First-principles data

| Compound | Space group | System | Method | Remark | Result |
|---|---|---|---|---|---|
| alpha-quartz SiO2 | P3221 | C on O's site next to interstitial K, net spin 0 μB at charge +3 and 1 μB at charge +2 | DD-r²SCAN | it has rearranged away from the named sites; the same atoms are lower as another defect; the pair isn't bound at some charges; an unsure charge correction; one vibration describes it poorly; such values missed their lab check | Huang–Rhys factor on the q = +3 potential energy surface, starting from the q = +2 structure 110; effective phonon energy at charge +3, +3/+2 configuration coordinate 18 meV; Huang–Rhys factor on the q = +2 potential energy surface, starting from the q = +3 structure 67; effective phonon energy at charge +2, +3/+2 configuration coordinate 33 meV; 0 K emission peak width (FWHM) for capture of a CBM electron by the +3 charge state 0.55 eV |
| tetragonal PTO | P4mm | As at the O position (As_O), substitutional site 1b, coordination number 1 with Ti ligands, mean bond length at the site 1.76 Å | HSE06 hybrid DFT | an unsure finite-size correction; the host's gap is unsure; not checked against measurements | transition level ε(5+/7+) measured from the VBM 0.61 eV; transition level ε(5+/7+) measured down from the CBM 2.51 eV |
| hydroxylated α-Al2O3(0001), with 15.3 bridging OH per nm² | - | C atom (in a molecule with no bond to the surface; bonded to N and 3 C; one of 2 alike) of intact adsorbed Mo(NtBu)2(NMe2)2, coverage 0.73 per nm² | HSE06 ΔSCF on r²SCAN+rVV10 geometries | not checked against measurements | core-level C 1s binding-energy shift (relative to C bonded to N and 3 C in gaseous Mo(NtBu)2(NMe2)2) -0.63 eV |
| slab model of the monoclinic HfO2 (111) surface (P21/c, free-standing, 6 cation layers) | - | bare, La_Hf (1) with H_i (1) per 49 Å² cell, both in the surface cation layer | r²SCAN+rVV10 | not checked against measurements | average effective coordination number (ECN) of lanthanum atoms 5.7; mean La–ligand bond length 2.422 Å; mean QTAIM charge of La 2.18 e; shortest lanthanum–hydrogen distance 3.15 Å; average bond vector change in regions remote from the dopants 0.01 Å |
| monoclinic HfO2 | P21/c | Lu on Hf's site next to a vacancy of O, charge 0, spin 1/2, on the O site with 3 Hf at a mean 2.08 Å, about C1 symmetry, nucleus: O with 3 Hf at 2.10 to 2.26 Å and 1 Lu at 2.27 Å, 4.48 Å from the atom with the most spin | r²SCAN on HSE06 geometries | - | ¹⁷O nuclear quadrupole coupling e²Qq/h 1.48 MHz; local spin population from Voronoi analysis 0.050 electrons |
| IrSi (iridium monosilicide) | Pnma | Sn diffusion via vacancies, Si-substitutional, in a pair with V_Si, axes chosen so that c > a > b | RPBE on r²SCAN geometries | not checked against measurements; an upper bound; activation energies built on it missed their lab check | migration energy along [010] 1.38 eV; upper-bound activation energy for migration in three dimensions 2.64 eV; E_saddle,max (solute hops) − E_min (solute–vacancy pair) 0.89 eV |
| amorphous In-Ga mixed oxide with a molar In-to-Ga ratio of 1:5 | - | Ga atom (with a share of the trapped electrons; neighbours O at 1.84, 1.91 and 1.97 Å; nearest metal Ga at 2.43 Å; 1.39 Å from the defect) at an O vacancy with one H 2.9 Å away (charge -1; as H on metal; the missing O was bonded to 4 Ga; the metals nearest to the vacant site are Ga at 1.4 Å, Ga at 1.5 Å, Ga at 2.4 Å, Ga at 3.5 Å and Ga at 3.8 Å) | r²SCAN ΔSCF | not checked against measurements; a learned potential made the glass; metals trap two of the electrons, and in HSE06 such forms are almost never as stable as charge +1; without the cell's charged background, about 0.2 eV higher per unit of positive charge | Ga 2p core-level binding energy shift relative to the Ga average in the defect-free film -0.66 eV |
| wz-CdS (P6_3mc) with 1.39% Br substitution on the S sublattice, 2.8×10²⁰ cm⁻³ | - | neutral dopant repeated periodically, cell clamped at the dopant-free r2SCAN+rVV10 lattice, SO coupling ignored | LAK on r²SCAN geometries | not checked against measurements | EF − EC 0.620 eV |
| hexagonal lanthana | P-3m1 | Zr–F defect pair (Zr_La–F_O), charge -1, spin 1/2, on the O site with 6 La at a mean 2.73 Å, about C1 symmetry, nucleus: La with 6 O at 2.35 to 2.93 Å and 1 F at 2.77 Å, with the most spin | HSE06 hybrid DFT | the cell is far too small for this state; the isotropic part lacks core polarization | isotropic HFCC for lanthanum-139 31.5 MHz; anisotropic ¹³⁹La hyperfine coupling constant b (A∥ = a + 2b) 8.20 MHz |
| the gas-phase ligand exchange AlH(C2H5)2 + BH3 → AlH2(C2H5) + BH2CH2CH3 | - | - | CCSD(T)//ωB97X-D3(BJ) | not checked against measurements | ΔHr(T = 298 K) -18.3 kJ/mol |
| C | Fd-3m | S on C's site, net spin 1 μB at charge +1 and 0 μB at charge 0 | HISS | - | offset ΔQ of the potential energy curve minima for charge states +1 and 0 1.81 amu^½ Å; largest single-atom relaxation between charge states +1 and 0 0.18 Å |
| Si0.5Ge0.5(100) with every Si–Ge dimer saturated by OH (on Si) and H (on Ge), adjacent dimers in a row oppositely oriented | - | surface Si atom (bonded to O, Si and Ge, and to Cl of the adsorbate; 1.5 Å below the adsorbate-free surface's top heavy atom) beside reacted Cl2 (split into Cl (on Ge) and Cl (on Si)), adsorbate coverage of 0.82 per nm² | r²SCAN on r²SCAN+rVV10 geometries | one random arrangement of the alloy; other products may be lower | ground-state Bader charge of Si 1.56 e; final-state partial charge on Si from Bader analysis, including the charge of the core hole 0.86 e |
| Ga2O3 (amorphous) | - | O atom (neighbours Ga at 1.84 Å (which has 5 O), Ga at 1.93 Å (5 O), Ga at 1.94 Å (5 O)), pristine, quenched model 5, 1 eV broadening, energies calibrated against the measured ZnO peak | LAK with a full core hole on r²SCAN geometries | such values missed their lab check; a learned potential made the glass | oxygen K-edge XAS onset (0.25 Mb cross-section threshold) 532.29 eV; O K-edge XAS centroid (528–548 eV) 539.35 eV; energy of the 1st of 4 peaks in the oxygen K-edge X-ray absorption spectrum 534.0 eV; E_peak (O K-edge XAS, 2nd of 4 peaks) 536.5 eV; O K-edge XANES peak position (peak 3 of 4) 539.8 eV; O K-edge XANES peak energy (peak 4 of 4) 542.7 eV |
| the aqueous cleavage of the Zr-N bond of ZrF3-NHZr(OH)3 (a cluster model of the oxidised surface of a nitride of Zr) by HF with H3O⁺ | - | 3 further explicit waters, etchant at 1 mol/L, its parts already together, a path on which the metal first binds the new group | r²SCAN-D4/SMD//B3LYP-D4 | this method missed its lab check; the metal has fewer neighbors than in many solids, so may react far more easily than its film; the metal may hold too few waters; ωB97M-V's barriers on metals are below measured ones; forms with a further bridge, which can be much lower, were left out | Gibbs free energy of activation ΔG‡ at 25 °C for the greatest climb from the reactants or any previously reached minimum 46.2 kJ/mol; lg(k/s⁻¹) per bond from Eyring theory at 25 °C and c(preassociated etchant) = 1 mol/L 4.7 |
| amorphous Ni50Ta50 with one Ta atom replaced by B | - | arithmetic mean over sites | r2SCAN meta-GGA | not checked against measurements; a learned potential made the glass; some hops differ from the host atom's; only 1 site gave a value; sites were chosen for an easy hop of the host's atom | solute–vacancy binding energy for an adjacent Ta vacancy (positive = attraction) -0.27 eV |
| Si3≡Si• dangling bond near the SiO2/Si(001) interface | - | 0.7 Å into the Si from interface 2, total charge 0, reaction: Si-H → bare Si + H in a nearby bond | r2SCAN meta-GGA | one path at one site in one model; the products have a lower arrangement; only H's modes are counted; the same calculation in HSE06 missed its lab check | ΔZPE of the forward barrier for H -0.057 eV; forward-barrier shift from zero-point motion with deuterium -0.041 eV; ΔZPE‡_rev (H) -0.079 eV; ΔZPE‡_rev (D) -0.056 eV; reaction ZPE change, products minus reactants, with ¹H 0.021 eV; zero-point energy correction to the reaction energy, with deuterium 0.015 eV |
| the reaction Rh(Me-amd)(CO)2* → Rh(Me-amd)(CO)* + CO* on Rh(111) precovered with 5.1 C2H5 per nm² | - | 1.57 nm² cell, Me-amd: N,N'-dimethylacetamidinate | rev-vdW-DF2 | this method missed its lab check on clean surfaces' barriers | ΔΔE_TS (covered − clean, each vs. gas phase) 1.87 eV |
| solid Pt(C8H8NO)2 (C8H8NO has SMILES CC([O-])=Cc1ccccn1) | - | molecular crystal, space group P21/c, 2 formula units per primitive cell, hypothetical packing copied from the Pd analogue | PBE0-D4//rev-vdW-DF2 | the same calculation in rev-vdW-DF2 missed its lab check on differences between like compounds; melting and decomposition are ignored; this method overstates metal-organics' vapor pressures, on average over tenfold | vapour pressure at 25 °C expressed as log₁₀(p/Pa) -6.9; vapour pressure at 175 °C expressed as log₁₀(p/Pa) 1.3; vapour pressure at 225 °C expressed as log₁₀(p/Pa) 3.0; vapour pressure at 275 °C expressed as log₁₀(p/Pa) 4.3; solid–vapour equilibrium temperature at 1 Torr 471 K |
| β-Si3N4(0001) surface with 6.0 NH2/nm² and 6.0 NH/nm² | - | reaction N-H* + HfBr4 → N-HfBr3* + HBr (first ligand exchange), surface cell area 1.50 nm² | r²SCAN+rVV10 | - | zero-point energy correction to the activation energy from the adsorbed state -0.04 eV; zero-point correction to E_ads before reaction 0.04 eV |
| polar o-HfO2 with 12.5% of the cations replaced by La and 3.12% of the O sites left vacant as compensation | - | ε_biax = +2%, (001) film, one Hf28La4O62 SQS, monodomain, axes: 1 long, 3 along P (P = 0 in fluorite) | r2SCAN meta-GGA | not checked against measurements; the polar phase is strongly distorted | elastic tensor component C11 225 GPa; elastic tensor component C22 311 GPa; elastic tensor component C33 337 GPa; elastic tensor component C23 108 GPa; elastic tensor component C13 79 GPa; elastic tensor component C12 73 GPa |
| w-Zn0.67Mg0.33O with 8.33% Al and 4.17% compensating vacancies on the cation sublattice | - | cell relaxed to zero stress, single Zn26Mg16Al4O48 SQS, lowest-energy polarization inversion path found with no imposed uniformity, 48 f.u. | HSE06 on r²SCAN+rVV10 geometries | - | theoretical bandgap (at the transition state) 3.0 eV |
| otherwise H-covered 3C-SiC(001)-2×1 | - | reaction BH3(g) → BH2* + H* (dissociative adsorption) at the two atoms of one dimer (bare Si and bare Si), 1.52 nm² cell | r²SCAN+rVV10 | - | B-Si bond length of the newly formed bond in the product 1.89 Å; H-Si bond length of the newly formed bond in the product 1.48 Å |
| wet-etch step cleaving the Si-H bond of Si(CH3)3-H (cluster model of H-rich SiC or SiCO) with OH⁻ in water | - | associative attack at 1 molar etchant, with 3 more water molecules included explicitly | LC-ωPBE-D3(BJ)/SMD//B3LYP-D4 | this method missed its lab check; in ωB97M-V/SMD it lies below a neighboring minimum, so is no barrier from that side | G_rel of the 3rd TS (H transfer, T = 25 °C, zero at separated reactants) 37.6 kJ/mol |
| WCl6* → WCl5* + Cl* on tetragonal WSi2(112), Si-terminated, 4.8 CH3 nm⁻² precoverage | - | 1.24 nm² surface supercell | harmonic transition-state theory on r²SCAN+rVV10//rev-vdW-DF2 | the same calculation in rev-vdW-DF2 missed its lab check on clean surfaces' barriers; includes a transfer of charge that depends on the cell, and is probably overstated; the barrier may be too high, as the path starts above the reactants' lowest state; the layer rearranges into a higher form than its reference, and a lower one may exist | log10 k_fwd (s⁻¹) at 200 °C 5.9; log10 k_fwd (s⁻¹) at 300 °C 7.1; log10 k_fwd (s⁻¹) at 400 °C 7.9 |